Computed values

formula  symmetry  theory  result
RbIn5Br6  C2/m  r2SCAN+rVV10  hole effective mass at 8° from [101] 0.40 m_e; hole effective mass at 8° from [10−1] 0.51 m_e; hole effective mass along [010] 0.75 m_e
C20H18Cr  P21/c, monoclinic  r2SCAN+rVV10  hole effective mass along [010] 28 m_e
Li3Mn2CrO6  C2/m  r2SCAN+U  hole effective mass along [010] 0.81 m_e; hole mass along the a-axis 6.4 m_e
F2HgIRb  P21/m, monoclinic  r2SCAN+rVV10  hole effective mass along [010] 4.0 m_e; m*h,∥c 8.0 m_e; mh* normal to the bc plane 30 m_e
RbLiThS3  Cmcm  r2SCAN+rVV10  hole mass along the a-axis 1.1 m_e; hole effective mass along [010] 2.8 m_e; m*h,∥c 4.5 m_e
C2Cs2CuO6  Fdd2, orthorhombic  r2SCAN  hole mass along the a-axis 5.2 m_e; hole effective mass along [010] 5.3 m_e; m*h,∥c 19 m_e
Cl9In5  R-3c, rhombohedral  r2SCAN+rVV10  effective mass of holes in the a–b plane 4.2 m_e; m*h,∥c 4.2 m_e
Mo3O8Zn2  P63mc, hexagonal  r2SCAN+U  effective mass of holes in the a–b plane 20 m_e; m*h,∥c 6.3 m_e